With rev-vdW-DF2, we obtain for cyclo-[C(C(CH)(CH$_3$))CHCHC(CH$_3$)CHCH] on Ru(10$\bar{1}$1) a d(C_ads–Ru_surf), shortest of 2.05 Å and a longest C–C bond in the adsorbed species of 1.52 Å.